First-principles data

Within r2SCAN+rVV10, the etch step *In + *OH + HCl(g) → *In-Cl + H2O(g) (HCl turning OH into H2O, with its Cl going to In) on amorphous InGaZnO4 with an OH coverage of 6.9 nm⁻² (1.16 nm^2 surface supercell) (remark: one patch of a glass that a learned potential made; the surface is metastable, as it has a lower form) is found to have a bond distance of the new In–Cl bond in the final state of 2.44 Å.

The reaction phenol → OPh* + H* (by O-H scission, opening one of the surface's Si-O bonds) on amorphous SiO2 with 4.1 OH per nm² (1.45 nm² cell, gas at 10 Pa) was studied in transition-state theory on HSE06-D3(BJ)//r2SCAN+rVV10 (remark: r2SCAN+rVV10 missed its lab check on sticking probabilities; a lower path may exist; one patch of a glass that a learned potential made; the adsorbed and transition states count from slightly different forms of the surface; the product can fall back, so it assumes a further step that takes 1 s; the slab has a lower form; with estimated vibrations), where its log10(net TOF / s⁻¹) at 150 °C, without competing reactions equals -6.3, its log10(net TOF / s⁻¹) at 250 °C, without competing reactions equals -5.5, its log10(net TOF / s⁻¹) at 350 °C, without competing reactions equals -6.7 and its log10(net TOF / s⁻¹) at 450 °C, without competing reactions equals -7.7.

Within r2SCAN+rVV10, a slab model of the orthorhombic Pca21 HfO2 (111) surface (free-standing, 2 cation layers) (c as the polar axis, unpassivated) (remark: not checked against measurements; the k-mesh can miss a band edge) is found to have an electron affinity E_vac − EC (bulk EC, surface with positive bound polarization charge) of 1.94 eV and a bulk-referenced electron affinity (negative polarization face) of 2.76 eV.

wurtzite Al0.83Sc0.17N containing 4.17 at.% lutetium relative to total cations (σ = 0, single SQS configuration, Al38Sc8Lu2N48) was studied in DFT (LDA), where its longitudinal sound velocity v33^D equals 8.92 km s⁻¹.

The reaction Si-N + H2O → Si-OH + H-N of one molecule with one Si-N bond in a-SiCN:H with 21 at.% H (modeled as Si46N32C26H28) (avg. over 3 typical bond sites) was studied in r2SCAN on r2SCAN+rVV10 geometries (remark: barely checked against measurements; the glass is a bond-switching model; this glass's gap and easiest reactions may be those of defects; probably about 0.2 eV too low, to judge by coupled cluster on molecules; many such bonds gave no path; at some sites the attacked bond doesn't fully break; at some sites a higher saddle may lie on the way), where its ETS (vs. free gas + empty glass) equals 1.83 eV.

An As atom (bonded to 3 Cl, and to Cu of the surface) of intact adsorbed AsCl3 on Cu(111) (clean surface) (adsorbed at an areal density of 1.14/nm²) was studied in PBEsol ΔSCF on r2SCAN+rVV10 geometries (remark: its lab check passed, but had no case like this; its calibration, in a metal, may not carry over; at best metastable, as a reacted form is lower), where its arsenic 3d5/2 electron binding energy below the Fermi level after calibration against a single experimental peak equals 43.02 eV.

a free pair of neutral silicon and bromine atoms (lowest potential curve found, separated-atom asymptote set to zero) was studied in scalar-relativistic ωB97M-V (remark: not checked against measurements), where its E_int at R = 0.2 Å equals 9270.8 eV, its E_int at R = 0.25 Å equals 5776.3 eV, its E_int at R = 0.3 Å equals 3752.4 eV, its E_int at R = 0.35 Å equals 2550.9 eV, its E_int at R = 0.4 Å equals 1812.2 eV and its E_int at R = 0.45 Å equals 1336.6 eV.

Within DFT-r2SCAN, an O atom (bonded to 3 In; 3.67 Å from the defect) at an O vacancy holding one H (charge +1; as H on metal; the missing O was bonded to 4 In; nearest metals In at 2.2 Å, In at 2.2 Å, In at 2.4 Å, In at 2.6 Å and In at 3.6 Å) in amorphous-phase In2O3 (remark: not checked against measurements; a learned potential made the glass; includes a lasting rearrangement of the glass; without the cell's charged background, about 0.2 eV higher per unit of positive charge; with the core hole its sign may differ) is found to have an O 1s binding energy shift in the initial-state approximation, relative to the O mean in the pristine film of -0.35 eV and an O 1s binding energy shift in the initial-state approximation, relative to the same atom without the defect of 0.18 eV.

Within rev-vdW-DF2, gamma-brass Ir2Zn11 (remark: not checked against measurements) is found to have a ΔHf of -0.18 eV per atom.

Within PBE0-D3(BJ)//ωB97X-D3(BJ), gaseous FeF(CO)2 (name: dicarbonylfluoroiron) (remark: not checked against measurements) is found to have a vertical detachment energy (VDE) of the anion of 2.35 eV.

Within rev-vdW-DF2, the elementary step HCl* → Cl* + H* over the silicon-terminated (112) facet of tetragonal MoSi2 with nitrogen preadsorbed at 9.7 atoms nm⁻² (cell cross-section 1.24 nm^2) (remark: the layer has a lower arrangement that the search missed; the barrier may be too high, as the path starts above the reactants' lowest state; the surface itself rearranges; may include a further rebuilding of the surface) is found to have a r(Cl···H) of the scissile bond in the transition structure of 1.49 Å, a ν‡ (magnitude of the imaginary frequency, fixed slab) of 533 cm^-1, a net charge on the adsorbate at the saddle point (Bader partitioning) of -0.27 e and a zero-point energy correction to the forward activation energy of -0.11 eV.

Within HSE06 on r2SCAN geometries, an O atom (bonded to 1 In and 4 Zn; 3.38 Å from the defect) at an O vacancy (charge +2; the missing O was bonded to 4 Zn; nearest metals Zn at 1.9 Å, Zn at 2.0 Å, Zn at 2.1 Å, Zn at 2.5 Å and Zn at 2.9 Å) in amorphous indium zinc oxide with an atomic In:Zn ratio of 1:5 (remark: such values missed their lab check; a learned potential made the glass; the sign means little, as η is near 1) is found to have a nuclear quadrupole coupling constant C_Q of ¹⁷O of 2.54 MHz.

the fourth transition state in the aqueous cleavage of the Si-N bond of Si(NH2)2F-NHSiH3 (a cluster model of silicon nitride) by H2O2 (keeping its O-O bond) (3 further explicit waters, etchant at 1 mol/L, associative path; at this point: H transfer) was studied in ωB97M-V/SMD//B3LYP-D4, where its Si–N(leaving group) Wiberg bond index equals 0.78, its net atomic charge of the silicon centre from intrinsic atomic orbitals equals 1.84 e and its intrinsic atomic orbital (IAO) charge of the departing nitrogen equals -1.18 e.

a VN(001)/P4mm-PbTiO3(001)/VN(001) capacitor under short-circuit boundary conditions (17 cation planes thick, ending in PbO, rock-salt VN strained to fit the film, abrupt single-domain model, planes counted from the interface that the polarization points away from) was studied in r2SCAN+rVV10 (remark: not checked against measurements; the electrode is strained by up to 5.3%), where its g(EF) for cation layer 13 equals 0.0028 per eV per cation, its g(EF) for cation layer 14 equals 0.24 per eV per cation, its g(EF) for cation layer 15 equals 0.018 per eV per cation, its g(EF) for cation layer 16 equals 0.49 per eV per cation and its g(EF) for cation layer 17 equals 0.37 per eV per cation.

Within r2SCAN+rVV10, benzotriazole adsorbed on Si(100)-(2×1), with one OH and one H on each dimer, and every OH on the same side of the row (intact molecule, surface coverage 0.85 nm^-2) is found to have a surface distortion energy of 0.23 eV, an E_def(adsorbate) of 0.03 eV, an interaction energy between the distorted adsorbate and distorted surface of -1.15 eV and an Ec^nl contribution to E_ads of -0.33 eV.

Within a collision-limit estimate on r2SCAN-D4//PBE0-D3(BJ), the gas-phase reaction SiF3(NEt2) → SiF3 + NEt2 (remark: not checked against measurements) is found to have a maximum possible log10 k∞ at 200 °C, k∞ in s⁻¹ of -25.1, a maximum possible log10 k∞ at 300 °C, k∞ in s⁻¹ of -17.3 and a maximum possible log10 k∞ at 400 °C, k∞ in s⁻¹ of -11.9.

Within optB88-vdW//rev-vdW-DF2, the reaction AlH(EtCp)* → Al(EtCp)* + H* on Al-terminated RuAl(100) (remark: this method puts whole depositions too far uphill) is found to have a surface reaction energy ΔE, each adsorbate in its own cell of 0.58 eV.

Within r2SCAN with half a core hole, an O atom (neighbours Zn at 1.87 Å (which has 4 O), Zn at 1.92 Å (4 O), In at 2.12 Å (5 O); 3.22 Å from the defect) at an O vacancy (charge +2; the missing O was bonded to 1 In, 1 Ga and 2 Zn; nearest metals Zn at 2.4 Å, Zn at 2.4 Å, Ga at 2.6 Å, Zn at 3.3 Å and Ga at 3.4 Å) in amorphous In-Ga-Zn oxide (In:Ga:Zn = 1:1:2) (1 eV broadening, energy scale calibrated to ZnO's measured peak) (remark: not checked against measurements; a learned potential made the glass; includes a lasting rearrangement of the glass) is found to have a cross section at the 1st of 3 maxima in the O K-edge NEXAFS spectrum of 0.89 Mb, a σ_abs at O K-edge peak 2 of 3 of 0.91 Mb and a σ_peak (O K-edge XAS, peak 3 of 3) of 0.87 Mb.

a free pair of neutral fluorine and osmium atoms (lowest potential curve found, separated-atom asymptote set to zero) was studied in scalar-relativistic MP2 (remark: not checked against measurements; lacks spin-orbit coupling, which matters here), where its E_int at R = 0.8 Å equals 167.6 eV, its E_int at R = 0.9 Å equals 97.35 eV, its E_int at R = 1 Å equals 56.73 eV, its E_int at R = 1.1 Å equals 31.96 eV, its E_int at R = 1.2 Å equals 16.74 eV and its E_int at R = 1.3 Å equals 7.583 eV.

TiSi (titanium monosilicide) [Pnma, no. 62] (stoichiometric composition) was studied in r2SCAN + transition-state theory with r2SCAN vibrations (remark: this method missed its lab check on diffusion in compounds; leaves out a mechanism that could be faster; a lower path may exist), where its Ea of the formula-unit net-transport diffusivity (not tracer) at 300 °C, ∥ a equals 5.81 eV, its base-10 logarithm of the formula-unit diffusion coefficient for net, non-tracer transport parallel to a, in cm²/s, at 100 °C equals -76.6, its base-10 logarithm of the formula-unit diffusion coefficient for net, non-tracer transport parallel to a, in cm²/s, at 300 °C equals -49.2, its base-10 logarithm of the formula-unit diffusion coefficient for net, non-tracer transport parallel to a, in cm²/s, at 400 °C equals -41.6, its frequency factor D0 for net diffusion of complete formula units along [100], not tracer diffusion equals 80 cm²/s and its activation volume for net-transport (non-tracer) diffusion of whole formula units along the a axis equals 1.50 atomic volumes.

a free pair of neutral rubidium and bismuth atoms (spin-polarized (unrestricted), lowest state found) was studied in scalar-relativistic r2SCAN, where its ⟨S²⟩ at 1.4 Å equals 0.00, its ⟨S²⟩ at 1.5 Å equals 0.00, its ⟨S²⟩ at 1.6 Å equals 0.00, its ⟨S²⟩ at 1.8 Å equals 0.00, its ⟨S²⟩ at 2 Å equals 0.00 and its ⟨S²⟩ at 2.2 Å equals 0.00.

adsorbed NH3 on bare Ru(0001) (intact molecule, surface coverage 0.99 nm^-2) was studied in r2SCAN+rVV10, where its surface distortion energy equals 0.05 eV, its E_def(adsorbate) equals 0.01 eV, its interaction energy between the distorted adsorbate and distorted surface equals -1.36 eV, its Ec^nl contribution to E_ads equals -0.20 eV, its adsorption ΔZPE equals 0.11 eV and its maximum adsorbate vibrational wavenumber (harmonic approximation) equals 3535 cm^-1.

Within LC-ωPBE-D3(BJ)/SMD//B3LYP-D4, Al–O bond cleavage by F⁻ in the aluminum silicate cluster model Al(OH)2(H2O)-OSi(OH)3 in aqueous solution (1 M etchant, 3 more waters treated explicitly, bond from the metal to the incoming group forms first) (remark: this method missed its lab check; includes the metal's uptake of water; the metal may hold too few waters; forms with a further bridge, which can be much lower, were left out) is found to have a relative Gibbs energy of the pre-reactive complex (25 °C, separated reactants as zero) of -8.3 kJ mol⁻¹, a Gibbs free energy change at 25 °C from the separated reactants to transition state 1 (Al-F bond-forming step) of 22.8 kJ mol⁻¹, a ΔG of the first intermediate (bond unbroken, new non-aqua ligand on the metal) vs. separated reactants at 25 °C of -44.9 kJ mol⁻¹, a free energy of the second transition state (2 hydrogen transfers) with respect to the isolated reactants at 25 °C of 18.9 kJ mol⁻¹, a relative Gibbs energy ΔG of INT2 (bond uncleaved, incoming non-water group bound to the metal, 25 °C, separated reactants as zero) of -0.7 kJ mol⁻¹ and a G_rel of the product complex (25 °C, reference: infinitely separated reactants) of -24.0 kJ mol⁻¹.

I adsorbed on free-standing single-layer 2H-MoS2 was studied in dielectric-dependent range-separated hybrid r2SCAN (remark: such values missed their lab check), where its (0/+) donor level above the valence band equals 0.55 eV, its (0/+) donor level below the conduction band equals 2.20 eV, its position of the +1/0 defect transition level relative to E_vac equals -6.11 eV, its (-/0) acceptor level above the valence band equals 2.00 eV, its (-/0) acceptor level below the conduction band equals 0.75 eV and its position of the 0/-1 defect transition level relative to E_vac equals -4.66 eV.